r2SCAN+rVV10 gives rhombohedral PbF3 (R-3) a density of 6.47 g/cm³ and a cohesive energy of 3.74 eV/atom.
r²SCAN gives cubic Li2GdPb6 (F-43m) a density of 9.35 g/cm³, an energy above competing phases of 135 meV/atom, a cohesive energy of 2.85 eV/atom and a states at Fermi level of 0.44 per eV per atom.